Calculated properties

MgTi2Cr (space group P4/mmm), on the lattice of MgTi2Mo by r2SCAN meta-GGA -> average nearest-neighbor distance 2.760 angstrom, mean bond length between the Cr site and its 8 nearest neighbours 2.661 angstrom
WRuAg2 (space group Cmcm), in the unit cell of WRuIr2 by DFT (PBEsol) -> average nearest-neighbor distance 2.555 angstrom, mean bond length between the Ag site and its 12 nearest neighbours 2.723 angstrom
B1 zinc monoxide, +1.5% uniaxial deformation along [001], cell otherwise fixed by r2SCAN meta-GGA -> average nearest-neighbor distance 2.139 angstrom, shortest bond length from Zn to its first coordination sphere 2.139 angstrom, largest Zn–ligand distance in the first coordination shell 2.171 angstrom
NbW (space group Fd-3m), -3% uniaxial deformation along [001], cell otherwise fixed by r2SCAN meta-GGA -> average nearest-neighbor distance 2.764 angstrom, shortest bond length from W to its first coordination sphere 2.764 angstrom, largest W–ligand distance in the first coordination shell 2.764 angstrom
VPt (space group P4/mmm), +2% biaxial strain in the (001) plane, other dimensions held by r2SCAN meta-GGA -> average nearest-neighbor distance 2.738 angstrom, shortest bond length from Pt to its first coordination sphere 2.738 angstrom, largest Pt–ligand distance in the first coordination shell 2.743 angstrom
ordered Mg0.25Zn0.75Se0.5Te0.5 (space group P3m1), in the unit cell of CdZn3Se2Te2 by r2SCAN meta-GGA -> average nearest-neighbor distance 2.559 angstrom, mean bond length between the Mg site and its 4 nearest neighbours 2.685 angstrom
Cd3Te2Cl2 (space group I213), in the unit cell of Hg3Te2Cl2 by r2SCAN meta-GGA -> average nearest-neighbor distance 2.753 angstrom, mean bond length between the Cd site and its 4 nearest neighbours 2.761 angstrom
Pt2MgGa (space group P4/mmm), in the unit cell of Pt2AgGa by r2SCAN meta-GGA -> average nearest-neighbor distance 2.708 angstrom, mean bond length between the Mg site and its 12 nearest neighbours 2.863 angstrom